Computed values

Q: What does DFT (PBEsol) give for Ag3HfF7 (space group Cm, No. 8) (-1.2% uniaxial strain along [100])?
A: The effective mass of electrons is 0.67 mₑ.

Task: estimate the rVV10 result for gamma-nitrogen (N).
Answer: effective mass of electrons 1.28 mₑ